Simulation summary

At the DFT-PBEsol level, a neutral La vacancy (site 1 of 2) in La2Cd2PSbO2 in P4mm (32-atom cell, from the pure elements) (remark: doubtful) shows a defect formation energy of 6.55 eV.

According to MS-PBEl, a neutral antimony vacancy in ordered InAs0.75Sb0.25 in P-4m2 (32-atom cell, from the pure elements) (remark: doubtful: it includes the strain energy of another functional's geometry) has a defect formation energy of 2.00 eV.

At the hybrid DFT (HSE06) level, a neutral selenium vacancy (next to 2 Cd and 2 Zn) in Cd2HgZn3Se6 (cadmium mercury zinc selenide) in Cm (36-atom cell, from the pure elements) shows a defect formation energy of 2.86 eV.

According to PET-OMAD-S (machine-learned potential), a neutral copper vacancy in YCuSi (yttrium copper silicide) in P63/mmc (24-atom cell, from the pure elements) has a defect formation energy of 1.22 eV.